DFT results

SrCaNb2O6 in I-42m
functional: vdW-DF-C09
DOS near E_F (about ±0.2 eV): 0.281 states/eV per atom